Calculations on AlBaPdSi2 in I4mm with rev-vdW-DF2 yield a near-Fermi-level density of states (DOS, window half-width ≈ 0.2 eV) of 0.335 states/eV per atom.

Calculations on selenium (Se) in C2/m (under 1 GPa pressure) with HSE06+D3(BJ) (remark: doubtful: it relaxed to a cell whose proportions differ from the given one's by over 8%) yield a near-Fermi-level density of states (DOS, window half-width ≈ 0.2 eV) of 0.410 states/eV per atom and an average v$_{F}$ of 8.617 10⁵ m/s.

With WC, we obtain for ZrP in R3m a near-Fermi-level density of states (DOS, window half-width ≈ 0.2 eV) of 0.244 states/eV per atom and an average v$_{F}$ of 3.492 10⁵ m/s.

With MS-B86bl, we obtain for VNb in Cmmm (keeping the TaNb lattice) a near-Fermi-level density of states (DOS, window half-width ≈ 0.2 eV) of 2.030 states/eV per atom and an average v$_{F}$ of 3.455 10⁵ m/s.

With HSE, we obtain for Zn$_{2}$Cu in P4/nmm a near-Fermi-level density of states (DOS, window half-width ≈ 0.2 eV) of 0.176 states/eV per atom.

With r2SCAN-L, we obtain for Pd$_{4}$Ni in I4/mmm (uniaxial strain ∥ [110]: -1%) a near-Fermi-level density of states (DOS, window half-width ≈ 0.2 eV) of 1.266 states/eV per atom, a spin polarization near E$_{F}$ of -46.38 % and a maximum atom-resolved spin moment of 0.948 μ_B.

With vdW-DF3-opt1, we obtain for Pt$_{3}$CuAl$_{2}$ in P4/mmm (keeping the Rh$_{3}$CuAl$_{2}$ lattice) a near-Fermi-level density of states (DOS, window half-width ≈ 0.2 eV) of 0.373 states/eV per atom.

Calculations on CaZrIr$_{2}$ in P4/mmm ((001) in-plane biaxial strain of -4.5%, no out-of-plane cell relaxation) with GGA-PBEsol yield a near-Fermi-level density of states (DOS, window half-width ≈ 0.2 eV) of 0.330 states/eV per atom, an E(ε) − E(0) of 82.23 meV per atom and an average in-plane stress (tensile positive) of -17.30 GPa.

Calculations on ZrTiTe$_{4}$ in P2/m with r2SCAN-L (remark: doubtful) yield a near-Fermi-level density of states (DOS, window half-width ≈ 0.2 eV) of 0.331 states/eV per atom.

With HSE, we obtain for Pt2Mo-type VNi2 in Immm (-2.4% biaxial strain in the (001) plane, other dimensions held) a near-Fermi-level density of states (DOS, window half-width ≈ 0.2 eV) of 0.540 states/eV per atom, an average v$_{F}$ of 5.419 10⁵ m/s, an E(ε) − E(0) of 23.36 meV per atom and an average in-plane stress (tensile positive) of -15.17 GPa.

Calculations on Sc2Si3Ge in R-3m (on the lattice of Sc2Al3Ge) with r²SCAN (remark: doubtful) yield a near-Fermi-level density of states (DOS, window half-width ≈ 0.2 eV) of 0.870 states/eV per atom.

With LDA, we obtain for W$_{3}$Si$_{2}$ in P4/mbm a near-Fermi-level density of states (DOS, window half-width ≈ 0.2 eV) of 0.497 states/eV per atom.

With WC, we obtain for Ti2TaNi in P4/mmm (on the lattice of Ti2MoNi) a near-Fermi-level density of states (DOS, window half-width ≈ 0.2 eV) of 1.126 states/eV per atom and an average v$_{F}$ of 3.368 10⁵ m/s.

Calculations on Pd2Si3 in P63/mmc (+2.4% uniaxial strain along [0001]) with r2SCAN+rVV10 yield a near-Fermi-level density of states (DOS, window half-width ≈ 0.2 eV) of 0.263 states/eV per atom, an E(ε) − E(0) of 4.250 meV per atom and a longitudinal stress in uniaxial tension (+) or compression (−) of 3.452 GPa.

With GGA-PBEsol, we obtain for TaCr$_{2}$ in Fd$\bar{3}$m (uniaxial strain ∥ [111]: +2%) a near-Fermi-level density of states (DOS, window half-width ≈ 0.2 eV) of 1.007 states/eV per atom, an E(ε) − E(0) of 3.979 meV per atom and a longitudinal stress in uniaxial tension (+) or compression (−) of 4.908 GPa.

Calculations on Ca$_{4}$Pd$_{4}$ZnHg in C2/m with GGA-PBEsol yield a near-Fermi-level density of states (DOS, window half-width ≈ 0.2 eV) of 0.424 states/eV per atom, a polycrystalline shear modulus in the Voigt-Reuss-Hill approximation of 28.16 GPa, a Hill Young's modulus E$_{H}$ of 74.59 GPa, a ν$_{H}$ of 0.324, a longitudinal wave velocity of the polycrystalline aggregate of 4.040 km s⁻¹ and an aggregate shear-wave velocity V$_{S}$ of 2.060 km s⁻¹.